DFT results

Co2GeSi (P21/m, monoclinic), using the Pd2GeSi cell parameters
functional: DFT (LDA)
electronic DOS in a window of about ±0.2 eV centered on the Fermi energy: 0.870 states/eV per atom

Fe3CoB4 (Pm, monoclinic), -3% [010] uniaxial strain
functional: DFT-PBE
electronic DOS in a window of about ±0.2 eV centered on the Fermi energy: 0.664 states/eV per atom
spin polarisation near the Fermi level: -69.38 %
largest local spin magnetic moment μ_spin: 1.343 μ_B
total energy per atom referenced to zero strain: 6.731 meV per atom
uniaxial stress σ (positive in tension): -9.197 GPa

WMoN2 (P3m1, trigonal), -3% biaxial strain in (0001), no Poisson relaxation
functional: RPBE
electronic DOS in a window of about ±0.2 eV centered on the Fermi energy: 0.334 states/eV per atom

AuAlPBr (R3m, rhombohedral)
functional: DFT-PBE
electronic DOS in a window of about ±0.2 eV centered on the Fermi energy: 0.257 states/eV per atom
Fermi velocity averaged over the Fermi surface: 4.417 10⁵ m/s

VS2, atomically thin sheet
functional: PW91
electronic DOS in a window of about ±0.2 eV centered on the Fermi energy: 0.763 states/eV per atom

Ta2Ru2IrCo3 (C2/m, monoclinic), -1.5% equibiaxial strain in (001)
functional: DFT-PBE
electronic DOS in a window of about ±0.2 eV centered on the Fermi energy: 0.930 states/eV per atom

Cr2WMoN4 (Cm, monoclinic), +2.4% equibiaxial strain in (100)
functional: LAK
electronic DOS in a window of about ±0.2 eV centered on the Fermi energy: 0.569 states/eV per atom
average of the two in-plane principal stresses (tension taken as positive): 11.95 GPa

AuAg (P63/mmc, hexagonal)
functional: vdW-DF
electronic DOS in a window of about ±0.2 eV centered on the Fermi energy: 0.260 states/eV per atom